Simulation summary

With r2SCAN+D3(BJ), we obtain for triclinic C12H10Cl2ZnN2O4 in P-1 (using the C12H10Cl2HgN2O4 cell parameters) an average nearest-neighbor distance ⟨dNN⟩ of 1.253 angstrom and a ⟨dNN⟩ (Zn site, 6-fold coordination) of 2.408 angstrom.
Calculations on monoclinic Ag2HgSnS2Se2 in Cm with r2SCAN+D3(BJ) yield a strong optical absorption onset E_onset at 10 μm⁻¹ of 1.578 eV, a reflectance at 589 nm of 26.12 %, an index of refraction n for 589 nm light of 2.817, an index of refraction n for 193 nm light of 2.112 and a k at 193 nm of 1.613.